monoclinic Hf₃TiBr₁₀I₂ (Cm) by SevenNet-0 (machine-learned potential) (remark: doubtful: it includes the strain energy of another functional's geometry) → mixing energy relative to Ti₂Br₅I and Hf₂Br₅I in the Amm2 structure -14.53 meV/atom